Calculations on O-site N near the a-HfO2/a-InGaZn4O7 interface (interface 2, depth 2.8 Å into a-HfO2, CN(Hf) = 3, CN(Zn) = 1) with TASK (remark: one site in one model; a metastable level in HSE06; includes a wider rearrangement of the stack; not converged with the cell's size; the same calculation in HSE06 missed its lab check) yield an E_t − E_v (+5/+4), a-InGaZn4O7 of 1.16 eV, an E_t − E_v (+4/+3), a-InGaZn4O7 of 0.89 eV and an E_t − E_v (+1/0), a-InGaZn4O7 of 1.49 eV.
With HISS, we obtain for carbon on the oxygen site with added hydrogen near the interface of a-Al2O3 on a-InGaZn4O7 (0.3 Å deep in a-Al2O3, measured from interface 1) (remark: one site in one model; a metastable level in HSE06; the passivant doesn't stay bonded at the defect; a nearby site is lower; a lower state of another sort isn't counted; includes a wider rearrangement of the stack; an unsure charge correction; the same calculation in HSE06 missed its lab check) an E_t − E_v (+7/+6), a-InGaZn4O7 of 3.08 eV.